When neutral $\mathrm{Va_{Cu}}$ in tetragonal Cu$_2$MgBa$_2$ (P4/mbm) (40 atoms/cell) is calculated with HSE (remark: doubtful: the cells may differ in a second way, such as a distortion that only some of them made, so their differences needn't come from the stated change), the density of states within about 0.4 eV of the Fermi level is 0.637 states/eV per atom. When rhombohedral Mg$_3$CaO$_8$ (R$\bar{3}$) is calculated with SevenNet-l3i5 (machine-learned potential), the formation energy is -1.8 eV/atom. We ran HSE06+D3(BJ) on a sheet of Zr2Pt3Se10 (C2/m) (1 layer) and found that its ionization energy is 5.8 eV. We ran SevenNet-0 (machine-learned potential) on Fe3Pd4Ni2 (C2/m) and found that its formation energy is -0.1 eV/atom. When Pd substituting for Al in NiAs-type AlP (P63/mmc) (1 in 24) is calculated with r²SCAN, the substitution energy is 0.7 eV. When neutral $\mathrm{Va_{Ga}}$ (site 3 of 5) in orthorhombic AlGa$_5$InP$_7$ (Imm2) (28-atom cell, μ$_i$ = μ$_i$(pure element)) is calculated with HSE (remark: doubtful: it includes the strain energy of another functional's geometry), the formation energy is 5.2 eV. We ran HSE on a neutral Zn-on-Mg antisite (site 1 of 2) in MgZnSiO4 (C2/m) (28-atom cell) and found that its calculated widest gap near the Fermi level is 4.951 eV and its calculated gap between filled and empty levels is 4.951 eV. We ran GGA-PBEsol on cubic ZnCoRhMn(110) surface (F$\bar{4}$3m) (4.1 Å thick) and found that its net magnetic moment is 1.4 μB/atom. When neutral $\mathrm{Va_{Mo}}$ (next to 5 S and 1 Te) in a sheet of Mo$_4$S$_5$Se$_2$Te (36 atoms/cell) is calculated with GGA-PBEsol (remark: doubtful: the moment doesn't fit the electron count, so bands are partly filled on this k-mesh), the net spin moment of the cell is 1 μB and the largest spin moment on one atom is 0.193 μB. When neutral $\mathrm{Va_{C}}$ in monoclinic Si$_3$CSn$_2$ (Cm) (36 atoms/cell) is calculated with r²SCAN (remark: doubtful: the result may have an error that comes from the set-up or the analysis), the mean outward shift of the defect site's first shell of neighbours is -0.461 Å. We ran PBEsol+DMFT on a two-dimensional crystal of trigonal Pb$_2$FeC$_6$N$_6$ (P$\bar{3}$) (1-layer-thick film) and found that its calculated band gap is 4.0 eV. We ran GGA-PBEsol on trigonal Y$_2$SrS$_3$ (P$\bar{3}$m1) and found that its bulk modulus is 83 GPa. When a two-dimensional crystal of monoclinic W$_3$Ta$_2$S$_8$Se$_2$ (Cm) (1-layer-thick film) is calculated with r2SCAN+D3(BJ), the mean distance to the nearest neighbour is 2.437 Å, the height between the outermost atoms is 3.341 Å, the lattice constant a is 3.259 Å and the lattice constant b is 28.26 Å. When hexagonal GaBaGe (P$\bar{6}$m2) is calculated with WC, the volume is 27 Å³/atom. When monoclinic Pt$_2$SrAs$_2$(010) surface (P2$_1$/c) (4.5 Å thick) is calculated with HSE (remark: doubtful: it includes the strain energy of another functional's geometry), the surface energy is 0.6 J/m2. When $\mathrm{Hg_{Tl}}$ in a sheet of TlCaI$_3$ (1/6 substitution) is calculated with HSE12, the calculated widest gap near the Fermi level is 2.034 eV, the calculated gap between filled and empty levels is 1.278 eV, the net spin moment of the cell is 1 μB and the largest spin moment on one atom is 0.407 μB. When a neutral P vacancy (site 4 of 7) in Al6BP7 (R3m) (56-atom cell) is calculated with DFT-LDA (remark: doubtful: the moment doesn't fit the electron count, so bands are partly filled on this k-mesh), the net spin moment of the cell is 0.556 μB and the largest spin moment on one atom is 0.032 μB. When the (100) surface of YHf2Zr3N6 (C2/m) (6.9 Å film) is calculated with r²SCAN, the work function is 2.3 eV. When monoclinic AcHO$_2$ (P2$_1$) is calculated with SevenNet-l3i5 (machine-learned potential) (remark: doubtful; without LO-TO splitting), the highest zone-center phonon frequency is 3646 cm-1. When monoclinic Pd$_6$Ca$_2$Sb (C2/m) is calculated with r²SCAN, the shortest distance between two atoms is 2.571 Å. When the (110) surface of Hf4IrAu (P4/mmm) (9.1 Å film) is calculated with r²SCAN, the surface energy is 1.9 J/m2. We ran r²SCAN on orthorhombic NiRh$_3$(110) surface (Pmmm) (10.8 Å thick) and found that its density of states within about 0.2 eV of the Fermi level is 1.708 states/eV per atom. When Y substituting for Ca in CaLaAuCu (F-43m) (1 in 8) is calculated with GGA-PBEsol, the substitution energy is -0.1 eV. We ran WC on tetragonal NbTaK$_2$O$_6$ (I4mm) and found that its energy of mixing from KNbO3 and KTaO3 in the P4mm structure is 2.945 meV/atom. When tetragonal lanthanum tantalate(101) surface (I4$_1$/a) (9.7 Å thick) is calculated with HSE, the electron affinity is 0.9 eV. When hexagonal Rh$_5$W (P$\bar{6}$2m) is calculated with r²SCAN, the lattice constant a is 4.718 Å and the lattice constant c is 4.343 Å. We ran DFT-LDA on SnGe6Si (R3m) and found that its density of states within about 0.4 eV of the Fermi level is 0.052 states/eV per atom. When hexagonal Nb$_4$HfC$_3$ (P6$_3$/mmc) is calculated with mBEEF, the density of states within about 0.4 eV of the Fermi level is 0.544 states/eV per atom. We ran r²SCAN on orthorhombic Al$_3$CuSc$_2$YGe$_2$(110) surface (Amm2) (7.6 Å thick) and found that its density of states within about 0.2 eV of the Fermi level is 0.506 states/eV per atom. When monoclinic Ga$_4$Ca$_3$Sr$_3$P$_8$ (C2) is calculated with r²SCAN, the hole mass (harmonic mean over directions) is 0.350 m_e and the energy of mixing from Sr3Ga2P4 and Ca3Ga2P4 in the C2/c structure is 8.074 meV/atom. We ran PET-OMAD-S (machine-learned potential) on orthorhombic Al$_2$GaCa (Pnma) and found that its lowest optical phonon at the zone centre (negative if imaginary) is 62.61 cm⁻¹. When a (001) slab of Rh$_3$Ti$_2$ (about 8 Å thick, with cobalt in place of the outermost rhodium) is calculated with WC, the net magnetic moment is 0.2 μB/atom.